Simulation summary

Crystal & Symmetry & Case & Functional & Remark & Result \\
\hline
all-amorphous Al₂O₃-on-In₃GaZn₂O₈ stack & - & Al atom (bonded to 4 O at 1.72 to 1.85 Å; 2.2 Å from the defect's centre; 2.2 Å into the amorphous Al2O3 from the interface) at an O vacancy (charge +2; 2.1 Å into the amorphous Al2O3 from the interface) in a stack & HSE06 ΔSCF & atoms' shifts narrowly missed their lab check; one small model of the interface; includes a wider rearrangement of the stack; atoms move off their sites; the frozen core made Al's shifts 12% off in test molecules & core-level Al 2p binding-energy shift (relative to the same atom without the defect) 1.53 eV \\
hydrogen-terminated Si(001)-2×1 surface & - & reaction CH3(g) + H* → CH4(g) (abstraction by a radical) at a surface Ge atom next to Ge, slab area 2.36 nm² per cell & HSE06-D3(BJ)//r2SCAN+rVV10 & not checked against measurements & adsorption energy before reaction (negative if bound) -0.16 eV; reaction energy (from the separated reactants to the separated products) -1.56 eV; reaction energy (from the separated reactants to the adsorbed products, before desorption) -1.72 eV; desorption energy of the gaseous product 0.16 eV \\
cubic SrTiO3 & Pm-3m & Er on Ti's site & DD-RSH-CAM & this method missed its lab check & highest stable charge 1 e; lowest stable charge -1 e \\
amorphous In-Ga oxide (In:Ga = 2:1) & - & H on metal at an O vacancy holding two H (charge +2) & HSE06 on r2SCAN geometries & such values missed their lab check, which had only other elements; a learned potential made the glass; some sites include a lasting rearrangement of the glass & size of the quadrupole coupling C_Q of ²H (mean over 8 sites) 0.056 MHz; size of the quadrupole coupling C_Q of ²H (lowest of 8 sites) 0.032 MHz; size of the quadrupole coupling C_Q of ²H (highest of 8 sites) 0.081 MHz; scatter (1σ) of the size of the quadrupole coupling C_Q of ²H (over 8 sites) 0.019 MHz \\
Ir substituting for one Ru atom at a depth of 2.1 Å in Ru(0001) & - & - & RPBE on rescaled rev-vdW-DF2 geometries & the same calculation in rev-vdW-DF2 missed its lab check on pure metals & substitution energy (Ir taken from solid Ir, Ru returned to solid Ru) -0.07 eV; segregation energy (from the like site 4.2 Å deep, negative if this site is favored) 0.17 eV \\
aluminum arsenide & F-43m & shear plane (111), shear direction [11-2], constant isotropic confining pressure 4 GPa, all other stresses relaxed, stress and strain zeroed after pressurization & r2SCAN meta-GGA & - & strain enthalpy (at 42% shear strain) 246.9 meV/atom; strain enthalpy (at 45.5% shear strain) 274.2 meV/atom \\
hafnon (hafnium silicate) & - & Si vacancy (V_Si), charge +2, spin 2, about Cs symmetry, nucleus: O with 2 Hf at 2.08 to 2.13 Å and 1 O at 2.20 Å, with the most spin & HSE06 hybrid DFT & a lower, rearranged state exists; the state is in doubt & principal ¹⁷O hyperfine value (smallest in size) 18.7 MHz; principal ¹⁷O hyperfine value (middle in size) 18.8 MHz; principal ¹⁷O hyperfine value (largest in size) -77.9 MHz; core-polarization part of the isotropic ¹⁷O hyperfine coupling 27.7 MHz \\
(110) surface of MgF₂ & - & ligand transfer F* + GeCl4 → Cl* + GeFCl3, which hands Cl to a top Mg atom (originally bonded to 5 F), 1.58 nm^2 surface supercell & r2SCAN+rVV10 & the saddle covers only part of the step & Cl-Mg distance at the transition state (a bond that the reaction forms) 2.67 Å; Ge-F distance at the transition state (a bond that the reaction forms) 2.17 Å; Ge-Cl distance at the transition state (a bond that the reaction breaks) 2.26 Å; F-Mg distance at the transition state (a bond that the reaction breaks, shorter of two) 2.01 Å; F-Mg distance at the transition state (a bond that the reaction breaks, longer of two) 2.02 Å; lower bound on the transition state's imaginary frequency 33 cm-1 \\
gas-phase dissociative electron attachment e⁻ + YCl3(PMe3) → YCl2(PMe3) + Cl⁻ & - & - & r2SCAN-D4//ωB97X-D3(BJ) & not checked against measurements & thermochemical threshold energy at 0 K 2.18 eV \\
transition state of the first step of aqueous silicon–nitrogen bond cleavage by HF in the silicon nitride model compound Si(OH)₃–NHSiH₃ & - & 6 further explicit waters, etchant at 1 mol/L, associative path; at this point: Si-F forms & ωB97M-V/SMD//B3LYP-D4 & - & Si-N Wiberg bond order (bond to the leaving group) 0.52; intrinsic atomic orbital charge on the central Si 1.87 e; intrinsic atomic orbital charge on the leaving N -0.95 e; Si-F Wiberg bond order (forming bond) 0.17 \\
amorphous SiO₂ layer between (001)-oriented TaN electrodes with an additional 4.0 oxygen atoms per square nanometre & - & N vacancy (4.4 Å into the electrode from the electrode's outer plane; nearest its centre are Ta at 1.9 Å, Ta at 1.9 Å and Ta at 2.0 Å) in a stack & PBEsol on r2SCAN geometries & atoms' shifts narrowly missed their lab check; one small model of the interface & initial-state Ta 4f binding-energy shift caused by the defect (one atom 1.9 Å from the defect's centre, the lower in value of 2 sorts there) -0.75 eV; initial-state Ta 4f binding-energy shift caused by the defect (one atom 1.9 Å from the defect's centre, the higher in value of 2 sorts there) -0.29 eV; initial-state Ta 4f binding-energy shift caused by the defect (one atom 2.0 Å from the defect's centre, the lower in value of 2 sorts there) -0.64 eV; initial-state Ta 4f binding-energy shift caused by the defect (one atom 2.0 Å from the defect's centre, the higher in value of 2 sorts there) -0.43 eV; initial-state Ta 4f binding-energy shift caused by the defect (mean over 2 atoms 2.1 Å from the defect's centre) -0.35 eV; initial-state N 1s binding-energy shift caused by the defect (one atom 2.9 Å from the defect's centre) -0.18 eV \\
zinc-blende gallium phosphide & F-43m & Ru-for-Ga substitution (Ru_Ga), charge -1, spin 1, about C3v symmetry, nucleus: P with 1 Ru at 2.27 Å and 3 Ga at 2.36 to 2.37 Å, 2.27 Å from the atom with the most spin & PBEsol on HSE06 geometries & the ground state is unsure; the isotropic part lacks core polarization; in a test radical the isotropic part was over 25% off the all-electron value & isotropic ³¹P hyperfine coupling a -17.9 MHz; axial ³¹P hyperfine coupling b (A∥ = a + 2b) -1.56 MHz \\
surface dissociation step AlH₃Cl* + * → AlH₂Cl* + H* on Al/Ru-terminated RuAl(110) & - & - & harmonic transition-state theory on optB88-vdW//rev-vdW-DF2 & the same calculation in rev-vdW-DF2 missed its lab check on barriers & log10 of the backward rate constant in s⁻¹ (300 °C, per site at unit coverages) 3.4 \\
monoclinic HfO2 & P21/c & C on O's site next to Sn on Hf's site, on the O site with 3 Hf neighbours at a mean 2.08 Å, net spin 1 μB at charge +3 and 0 μB at charge +2 & HSE06 hybrid DFT & it has rearranged away from the named sites; one charge is never the lowest (negative U); such energies were too low in their lab check & vertical emission energy if radiative (electron capture at charge +3) 2.17 eV; vertical photoionization energy (electron release from charge +2) 4.77 eV \\
diamond-cubic Ge & Fd-3m & N on Ge's site next to a vacancy of Ge, at the measured lattice, charge 0, spin 1/2, about Cs symmetry, nucleus: N with 3 Ge at 1.94 to 1.95 Å, part of the defect, 4.35 Å from the atom with the most spin & r2SCAN on HSE06 geometries & probably depends on the cell's size; sensitive to the k-mesh & quadrupole coupling eQVzz/h of ¹⁴N -4.31 MHz; net spin on the atom (in its Voronoi cell) 0.004 electrons \\
amorphous InGaZnO₄ cooled from the melt at 3 K/ps & - & Zn atom (neighbours O at 1.90, 1.94, 1.98 and 2.06 Å; nearest metal Ga at 2.74 Å; 2.34 Å from the defect) at interstitial H (charge +1; as a hydroxyl; nearest metals Zn at 2.3 Å, Zn at 2.4 Å, Zn at 2.5 Å, Ga at 2.6 Å and In at 2.9 Å) & HSE06 on r2SCAN geometries & such values missed their lab check; a learned potential made the glass; includes a lasting rearrangement of the glass & quadrupole coupling C_Q of ⁶⁷Zn 23.2 MHz; field-gradient asymmetry η 0.71 \\
α-AlF3(11-20) & - & ligand transfer F* + Hhfac → hfac* + HF, which hands hfac to a top Al atom (originally bonded to 5 F), 1.39 nm² cell & HSE06-D3(BJ)//r2SCAN+rVV10 & r2SCAN+rVV10 missed its lab check on barriers & activation barrier (from the adsorbed state) 1.40 eV; transition-state energy (relative to the separated reactants) -0.18 eV; reverse barrier (from the adsorbed products) 0.38 eV \\
extra Ag atom in OSG (SiCOH) with a CH3:Si ratio of 1:3 & - & charge state -1, E_F at midgap, averaged over the lowest-energy site of each cell & DD-PBE0 on r2SCAN geometries & not checked against measurements; the glass is a bond-switching model & solution energy (against a free Ag atom) 2.70 eV \\
O vacancy near the interface of amorphous Al₂O₃ on monolayer MoS₂ & - & 1.5 angstroms inside the Al₂O₃ (amorphous) from interface 1 & HSE06+D3(BJ) & one site in one model; shallow levels aren't counted; includes a wider rearrangement of the stack; a lower structure may be missing & stable charge across the gap of monolayer MoS2 2 e \\
non-crystalline In-Zn oxide of metal composition In:Zn = 1:3 & - & Zn atom (bonded to 4 O; 2.34 Å from the defect) at two interstitial H from a split H2 (charge 0; as one H on metal and a hydroxyl; the metals nearest to either H are Zn at 1.6 Å, Zn at 2.3 Å, Zn at 2.4 Å, Zn at 2.4 Å and Zn at 2.6 Å) & HSE06 on r2SCAN geometries & such values missed their lab check; a learned potential made the glass & quadrupole coupling C_Q of ⁶⁷Zn 26.3 MHz \\
unmodified titanium (0001) & - & ordered monolayer of the phosphonic acid C12H27O3P (R-PO(OH)2 → RPO3H* + ½ H2, R = dodecyl), 3.37 × 10¹⁴ molecules/cm², 1 per cell & r2SCAN+rVV10 on rev-vdW-DF2 geometries & not checked against measurements; r2SCAN+rVV10's magnetism here may be an artefact & work function of the uncoated surface 4.63 eV \\
cristobalite-like germanium diselenide & I-42d & Au-for-Ge substitution (Au_Ge) & DD-RSH-CAM & spin-orbit coupling matters here, and is left out; less sure for a partly filled d or f shell & transition level above valence band (-2/-3) 2.47 eV; transition level below conduction band (-2/-3) 0.38 eV \\
CO on GaAs(110) where each outermost Ga holds one OH and each outermost As holds one H & - & molecular adsorption, coverage 0.74 nm⁻² & RPBE-D3//r2SCAN+rVV10 & not checked against measurements; the surface is metastable, as it has a lower form; at best metastable, as a reacted form is lower in r2SCAN+rVV10 & adsorption energy (negative if bound) -0.18 eV \\
magnesium oxide & Fm-3m & Ge-for-Mg substitution (Ge_Mg), total spin moment of 0 μB in the +2 charge state and 1 μB in the +1 charge state & DD-r2SCAN & one charge is never the lowest (negative U); such values missed their lab check & vertical photoionization energy (electron release from charge +1) 5.20 eV; vertical emission energy if radiative (hole capture at charge +1) 3.43 eV \\
tungsten mononitride & Pm-3m & Ta-for-W substitution (Ta_W) & r2SCAN meta-GGA & not checked against measurements & solution energy (against bulk Ta and bulk W) -1.09 eV \\
a Si vacancy near the interface of SiO2 on relaxed Si0.5Ge0.5(001) & - & 0.8 Å into the Si0.5Ge0.5 from interface 2, at a site bonded to 1 Ge + 2 O + 1 Si & r2SCAN meta-GGA & one site in one model; includes a wider rearrangement of the stack; the same calculation in HSE06 missed its lab check & effective correlation energy U (charge +1) 0.06 eV \\
gaseous Rh(O2CH)2 & - & name: bis(formato)rhodium & G0W0@ωB97X-D3(BJ)//ωB97X-D3(BJ) & not checked against measurements & binding energy of occupied level 13 (counted from the highest, with levels of like energy grouped) 16.1 eV; binding energy of occupied level 14 (counted from the highest, with levels of like energy grouped) 16.5 eV; binding energy of occupied level 15 (counted from the highest, with levels of like energy grouped) 16.9 eV; binding energy of occupied level 16 (counted from the highest, with levels of like energy grouped) 17.5 eV; binding energy of occupied level 17 (counted from the highest, with levels of like energy grouped) 20.7 eV; binding energy of occupied level 18 (counted from the highest, with levels of like energy grouped) 20.9 eV \\
bare Pd(111) & - & F atom (bonded to 3 Pd of the surface; one of 2 alike) of reacted F2 (split into 2 × F (on Pd)), coverage 0.95 per nm² & RPBE ΔSCF on r2SCAN+rVV10 geometries & not checked against measurements; other products may be lower & core-level F 1s binding-energy shift (relative to F bonded to F in gaseous F2, after adding the adsorbate-free surface's work function) -9.56 eV \\
an O vacancy near the interface of amorphous SiO2 on monolayer MoS2 & - & 6.1 Å into the amorphous SiO2 from interface 1, at a site bonded to 2 Si & r2SCAN+rVV10 & one site in one model; shallow levels aren't counted & stable charge with the Fermi level at the VBM of monolayer MoS2 2 e; stable charge with the Fermi level at the CBM of monolayer MoS2 0.00 e \\
iron & Im-3m & decohesion at a (100) layer of silicon atoms substituting for iron, 3.22 Si atoms/nm² (1 per 4 primitive surface cells), charge-neutral supercell, cleaved between atomic layers 1.39 Å apart & GGA-PBEsol & not checked against measurements & change in the rigid work of separation per Si atom (from the pure crystal's) -0.56 eV; peak traction (in rigid separation) 39.2 GPa; relative change in the peak traction (from the pure crystal's) -4.5 % \\
amorphous Ga2O3 & - & O atom (neighbours Ga at 1.78 Å (which has 3 O), Ga at 1.92 Å (5 O), Ga at 1.94 Å (5 O); 3.02 Å from the defect) at an O vacancy with one H 2.1 Å away (charge 0; as H on metal; the missing O was bonded to 3 Ga; the metals nearest to the vacant site are Ga at 1.1 Å, Ga at 1.8 Å, Ga at 3.0 Å, Ga at 3.5 Å and Ga at 3.7 Å) & r2SCAN meta-GGA & a learned potential made the glass; this form is never the stable one in HSE06 & net s spin on the atom (in its PAW sphere) 0.005 electrons; net p spin on the atom (in its PAW sphere) 0.070 electrons \\
the reaction TiCpCl3* → Ti(cyclo[CCHCHCHCH])Cl3* + H* on Si-terminated C54-TiSi2(111) precovered with 8.8 Si per nm² & - & 1.36 nm² cell & optB88-vdW//rev-vdW-DF2 & the same calculation in rev-vdW-DF2 missed its lab check on clean surfaces' barriers; the barrier may be far too high, as the top wasn't joined to the reactant; no saddle, as the path falls straight to the products & energy of the proposed path's top above the adsorbed reactant 1.11 eV; energy of the proposed path's top relative to the gas-phase reactant 0.38 eV \\